ωB97M-V//r²SCAN+rVV10 run on Mo(CO)₆ on clean MgO(100), molecular adsorption, coverage 0.71 nm⁻² (remark: not checked against measurements; a bond of the surface opens) finished: adsorption energy, negative when adsorption is favourable = -0.43 eV
r²SCAN molecular dynamics run on bare Ge(100)-p(2×2) surface with asymmetric dimers, one impact of a neutral 25 eV Ar atom, incident along the normal, on a line that passes 0.78 Å from Ge 3.0 Å below the top and 1.28 Å from Ge 4.4 Å below the top, slab at 0 K, depths below the host's highest atom, negative above it (remark: one trajectory, not a mean) finished: distance from the impinging particle to its closest neighbor after 1.2 fs of simulation time = 3.88 angstrom, distance from the impinging particle to its closest neighbor after 7.1 fs of simulation time = 3.54 angstrom, distance from the impinging particle to its closest neighbor after 13 fs of simulation time = 3.28 angstrom, distance from the impinging particle to its closest neighbor after 19 fs of simulation time = 2.80 angstrom, distance from the impinging particle to its closest neighbor after 25 fs of simulation time = 2.41 angstrom, distance from the impinging particle to its closest neighbor after 31.5 fs of simulation time = 2.14 angstrom
hybrid DFT (HSE06) run on bixbyite In₂O₃ (space group Ia3̄, #206), Cl in an interstitial position (remark: a lower state may be missing; the host's gap may be too narrow; this method missed its lab check) finished: (+/3+) charge transition level above the VBM = 0.60 eV, (+/3+) charge transition level below the CBM = 2.01 eV, (-/+) charge transition level above the VBM = 1.75 eV, (-/+) charge transition level below the CBM = 0.86 eV
r²SCAN-D4/SMD//B3LYP-D4 with no outer waters run on the aqueous conversion of [Pb(NO3)2(H2O)2] (roughly pentagonal pyramidal, singlet, ligand bound by 4 O) to [Pb(NO3)2(H2O)4] (pentagonal pyramidal, singlet, ligand bound by 2 O), balanced by liquid water; ligand, in any protonation state: nitrate (remark: not checked against measurements; a structure keeps a stray imaginary mode) finished: ΔG°(25 °C) = 14.7 kJ/mol
r²SCAN on HSE06 geometries run on cubic Y₂O₃ (space group Ia3̄, #206), Y-site vacancy, charge +1, spin 1, on the Y site with 6 O at a mean 2.28 Å, about C1 symmetry, nucleus: O with 3 Y at 2.15 to 2.26 Å, 3.29 Å from the atom with the most spin (remark: the state is in doubt; in a test radical the isotropic part was over 25% off the all-electron value) finished: a_iso(¹⁷O) = -3.19 MHz, anisotropic part b of the ¹⁷O hyperfine interaction (A∥ = a_iso + 2b) = -3.69 MHz
RPBE on r²SCAN+rVV10 geometries run on wurtzite AlN(0001) capacitor with Zr(0001) electrodes under short-circuit boundary conditions, 8 cation planes thick, hcp Zr strained to fit the film, single domain (remark: the same calculation in HSE06 missed its lab check; an electrode reconstructed; an interface reacted) finished: electron Schottky barrier height with polarization pointing away from the interface = 1.87 eV, electron Schottky barrier height with polarization pointing toward the interface = 2.33 eV, hole barrier height for polarization directed away from the interface = 2.48 eV, Φp (P pointing toward the interface) = 2.02 eV
ωB97M-V//r²SCAN+rVV10 run on amorphous SiO₂ surface bearing 4.1 OH groups per nm², reaction O-H* + Ru(EtCp)2 → O-Ru(EtCp)* + EtCpH (Ru(EtCp)2 = bis(ethylcyclopentadienyl)ruthenium) at a full inhibitor layer of pivalic acid (bound by tBuCOOH + OH* → C5H9O2* + H2O; 2.8 per nm²), less one molecule per cell,, cell footprint 1.45 nm² (remark: not checked against measurements; an unconfirmed saddle; one patch of a glass that a learned potential made; the slab has a lower form) finished: transition-state energy relative to the separated reactants = 1.25 eV, surface reaction barrier starting from the adsorbed state = 2.33 eV
HSE06 at r²SCAN's lattice run on monoclinic ZrO₂, Mg-on-Zr substitution next to H in an interstitial position, charge state -1, C1 symmetry finished: hydrogen–oxygen bond distance in the defect center = 0.981 angstrom, H···O distance from the defect H atom to the nearest acceptor it points toward = 1.794 angstrom
LAK on r²SCAN geometries run on amorphous InGaZnO4 (cooled at 270 K/ps), O atom (bonded to 1 In, 2 Ga and 1 Zn at 1.88 to 2.08 Å), defect-free, quenched sample 4 (remark: such values missed their lab check; a learned potential made the glass) finished: electric quadrupole coupling constant C_Q of the O-17 nucleus = 1.91 MHz
r²SCAN ΔSCF on r²SCAN+rVV10 geometries run on 4H-SiC(0001), with one H on each top Si atom, surface Si atom (bonded to 3 C, and to O of the adsorbate; level with the adsorbate-free surface's top heavy atom) beside reacted H2O2 (split into OH (with H from the slab, on Si) and H2O (with no bond to the surface)), coverage 1.02 per nm² (remark: other products may be lower) finished: Si 2p3/2 binding energy (referenced to the vacuum level of the adsorbate-free surface, calibrated to one measured line) = 105.91 eV, Si 2p3/2 CLS relative to the substrate component = 0.28 eV, initial-state term of ΔEB(Si 2p3/2) relative to the substrate line = -0.12 eV, core-hole screening contribution to the Si 2p3/2 BE shift relative to the substrate signal = 0.40 eV
RPBE on r²SCAN geometries run on Ti (space group P6₃/mmc, #194), Cu in an interstitial position (remark: not checked against measurements; it pushes an atom of Ti off its site) finished: dissolution energy of Cu, referenced to bulk Cu = 2.05 eV
r²SCAN-D4//ωB97X-D3(BJ) run on the gas-phase dissociative electron attachment e⁻ + SbFCl2 → SbCl2⁻ + F (remark: not checked against measurements; a ground state's spin is unsure) finished: thermochemical reaction threshold ΔE(0 K) = 2.90 eV
DFT (r2SCAN) run on ZB GaN containing 6.25% zinc and 2.08% molybdenum (cation basis), zero pressure, one Ga₄₄Zn₃MoN₄₈ SQS (remark: not checked against measurements) finished: total energy difference with respect to the wurtzite phase = 3.2 meV per formula unit
r²SCAN+rVV10 run on bare silicon (001) wafer surface, 2×1 reconstructed, reaction SiH4(g) → SiH3* + H* (dissociative adsorption; SiH3 goes to the Sb atom and H to the Si atom) at the two atoms of one dimer (bare Si and bare Sb), cell cross-section 2.36 nm² parallel to the surface (remark: this method missed its lab check on barriers; a barrierless path may exist; a lower path may exist; other bonds change too; the saddle covers only part of the step) finished: barrier height referenced to the adsorbed state = 0.62 eV, transition-state energy relative to the separated reactants = 0.39 eV
hybrid DFT (HSE06) run on an O vacancy in a stack of amorphous ZrO2 between TiN(001) electrodes, 9.4 Å from the electrode's outer plane at interface 2, in the amorphous ZrO2, at a site bonded to 4 Zr, 8.6×10¹³ per cm² (remark: one site in one model; includes a wider rearrangement of the stack; far spins add noise; not checked against measurements) finished: E_f at the electrode's EF (O₂ molecule reference) = 5.57 eV, energy to transfer this site's O into an inner interstitial site of the electrode (negative if energetically favourable) = 7.14 eV, O scavenging energy, site to pre-existing electrode N vacancy (negative if favorable) = 1.55 eV, ΔE(O: this site → nearer interface), negative if favorable = 0.93 eV
PBE0-D3(BJ)//ωB97X-D3(BJ) run on vapor-phase elimination of atomic Br from CH₃Br to give CH₃ (remark: not checked against measurements) finished: energy required to break the bond at T = 0 K = 2.94 eV
DFT (r2SCAN) run on GaN (space group P63mc) doped with 1.2×10²¹ cm⁻³ Se (2.78% of the N sublattice), periodic dopants in the neutral charge state, lattice vectors of the r2SCAN-relaxed undoped host (remark: not checked against measurements) finished: average relative change in lattice parameter for an unconstrained cell = 0.863 %, (c − c₀)/c₀ expected on cell optimisation = 0.975 %, relative change in lattice parameter perpendicular to c at zero stress = 0.808 %, Δa/a per unit doping concentration = 7.07 Å^3, computed strain-only band gap change ΔEg on doping = -0.179 eV
r²SCAN+rVV10 run on a-C:H (36 at.% H, C₉₆H₅₄), reaction C=C + HF → C(F)-CH of one molecule with one C=C bond, at one 1.35 Å bond picked as typical, with the attacked C bonded to 3 C, and the double bond's other C to 1 H and 2 C at angles of 120° and 124° to the bond, in the product (remark: the glass is a bond-switching model) finished: distance from the attacked C to the double bond's other C = 1.52 Å, C–F distance (attacked atom to the molecule's F) = 1.45 angstrom, distance d(F–H) between the molecule's F and the H being transferred = 2.46 angstrom, distance from the double bond's other C to the transferred H = 1.09 Å
r²SCAN+rVV10 run on β-Si3N4(0001) with 6.0 NH2 and 6.0 NH per nm², band of the N-H stretch of hydrogen-bonded NH2 bonded to two Si (the higher in wavenumber of 2 such; one mode per cell) at the reacting site before the step N-MoF5* + NH3 → N-MoF4(NH2)* + HF (earlier: MoF6 binds at N-H and loses F as HF; one surface proton had also moved), 1.5 nm² cell finished: mean bond distance of the stretching bonds = 1.044 angstrom, Cartesian force constant of the bonded pair projected onto the bond axis = 29.1 eV/Å², length of the H···N hydrogen bond = 1.80 angstrom
HSE06 at r²SCAN's lattice run on monoclinic HfO₂, Si-on-Hf substitution next to F in an interstitial position, charge -1, C1 symmetry, local vibrational mode: the 2nd highest of 4, mainly a stretch of O-Si (remark: its lab check passed, but had no case like this) finished: harmonic vibrational frequency = 1047 cm-1
r²SCAN with HSE06 band edges run on zinc-blende GaP (space group F-43m), Zr on Ga's site (remark: this method missed its lab check on levels) finished: ZPL energy for hole capture by the 0 charge state = 1.33 eV, Franck–Condon relaxation energy on hole trapping by the 0 charge state = 0.11 eV, emission bandwidth at room temperature for hole capture by a center of charge 0 = 0.18 eV
ωB97M-V/SMD//B3LYP-D4 run on the aqueous cleavage of the Ta-O bond of TaO(OH)2-OTaO(OH)2 (a cluster model of Ta2O5) by H2O2 (keeping its O-O bond), 3 further explicit waters, etchant at 1 mol/L, a path on which the metal first binds the new group (remark: this method missed its lab check; includes the metal's uptake of water; the metal may hold too few waters; forms with a further bridge, which can be much lower, were left out) finished: complexation free energy at 25 °C (reactant complex minus separated reactants) = -68.1 kJ/mol, free energy of the Ta–O bond-forming transition state TS1 relative to the isolated reactants at 25 °C = -51.2 kJ/mol, Gibbs free energy of the first intermediate (bond intact, new non-water ligand on the metal) relative to the separated reactants at 25 °C = -54.4 kJ/mol, Gibbs free energy of the second intermediate (bond intact, new non-water ligand on the metal) relative to the separated reactants at 25 °C = -75.4 kJ/mol, free energy of the third transition state (Ta–O bond forming, hydrogen transfer) with respect to the isolated reactants at 25 °C = -53.0 kJ/mol, Gibbs free energy of the third intermediate (bond intact, new non-water ligand on the metal) relative to the separated reactants at 25 °C = -105.4 kJ/mol
RPBE-D3//r²SCAN+rVV10 run on acetic acid adsorbed on bare Si0.5Ge0.5(100), with buckled dimers (p(2×2)), coverage 0.82 per nm², intact (remark: the same calculation in r2SCAN+rVV10 missed its lab check; one random arrangement of the alloy) finished: adsorption energy, negative when adsorption is favourable = -0.91 eV
CCSD(T)//ωB97X-D3(BJ) run on gaseous GaH2(NHtBu), name: (tert-butylamido)dihydridogallium (remark: not checked against measurements; the ion is at best metastable) finished: AEA = -0.07 eV, vertical detachment energy of the anion = 0.70 eV